Calculated properties

| compound | symmetry | method | length of lattice vector a [Å] | cell parameter along the c axis [Å] | calculated density [g/cm^3] | mean NN distance [Å] |
|---|---|---|---|---|---|---|
| Fe-Pt-Ni compound Fe6PtNi | #123 | DFT-PBEsol | 3.896 | 6.214 | 10.37 | 2.468 |